DFT results

LAK predicts that the (001) face of Li$_9$BiSb$_2$ in Immm, orthorhombic (20.8 Å film) has a CBM depth below vacuum of 2.88 eV. GGA-PBEsol predicts that the (010) face of LaCO in C2/m, monoclinic (4.0 Å film) has a CBM depth below vacuum of 1.45 eV.